When a 2D slab of ordered Ge₀.₄Si₀.₆C (space group Imm2, #44) (2 layers) is calculated with HSE, the DOS within ~0.2 eV of EF is 0.091 states/eV per atom.
We ran r²SCAN on PdY₂Ca (space group P4/mmm, #123) and found that its DOS within ~0.2 eV of EF is 0.932 states/eV per atom.
We ran r²SCAN on Bi₂La₃Se (space group P3̄m1, #164) and found that its DOS within ~0.2 eV of EF is 0.374 states/eV per atom, its Hill shear modulus is 32.14 GPa, its isotropic Young's modulus in the Voigt–Reuss–Hill (VRH) scheme is 81.06 GPa, its elastic constant C11 is 97.04 GPa, its elastic constant C12 is 30.41 GPa and its elastic constant C13 is 42.90 GPa.
When the (110) surface of Nb2Mo2CN3 (space group P2/m) (10.2 Å film) is calculated with HSEsol, the DOS within ~0.2 eV of EF is 0.311 states/eV per atom.
When the AlIrSc₂(110) surface (space group P4/mmm, #123) (4.7 Å film) is calculated with BEEF-vdW, the DOS within ~0.2 eV of EF is 0.950 states/eV per atom.
We ran HSE on the Al₄Zn₄Ag₃(100) surface (space group P1̄, #2) (9.4 Å film) and found that its DOS within ~0.2 eV of EF is 0.279 states/eV per atom.
When the (010) surface of Pd3As2 (space group Ibam) (15.4 Å film) is calculated with r²SCAN, the DOS within ~0.2 eV of EF is 0.363 states/eV per atom.
When the (010) surface of HfZr3S6 (space group C2/m) (21.3 Å film) is calculated with SG4, the DOS within ~0.2 eV of EF is 0.360 states/eV per atom.
When a (100) film of MgLaIrGe2 (about 12 Å thick) is calculated with rev-vdW-DF2, the DOS within ~0.2 eV of EF is 0.528 states/eV per atom.
When the (11-20) surface of CoPt2Ni (space group R-3m) (6.7 Å film) is calculated with HSE, the DOS within ~0.2 eV of EF is 0.274 states/eV per atom, the electron spin polarization in an energy window around EF is 18.34 % and the maximum local spin moment is 2.439 Bohr magnetons.
When a (001) film of WMoIrAg (about 10 Å thick (on the ordered crystal's own axes), with Ta for the outermost Mo) is calculated with rev-vdW-DF2, the DOS within ~0.2 eV of EF is 0.666 states/eV per atom.
When the Ga₃Ag₃Mg(0001) surface (space group R3̄, #148) (10.4 Å film) is calculated with GGA-PBEsol (remark: doubtful), the DOS within ~0.2 eV of EF is 0.326 states/eV per atom.
When AlCa₂Sr (space group P4mm, #99) is calculated with rMS-RPBEl, the DOS within ~0.2 eV of EF is 0.736 states/eV per atom and the ⟨vF⟩ is 4.075 10⁵ m/s.
We ran r²SCAN on Pd₄BaGe₄ (space group I4/m, #87) and found that its DOS within ~0.2 eV of EF is 0.299 states/eV per atom.
We ran GGA-PBEsol on the (100) surface of SrNbO3 (space group I4/mcm) (8.5 Å film) and found that its DOS within ~0.2 eV of EF is 0.389 states/eV per atom.
When the (010) surface of Rh3CuZn2 (space group Cmmm) (12.6 Å film) is calculated with r²SCAN, the DOS within ~0.2 eV of EF is 1.147 states/eV per atom.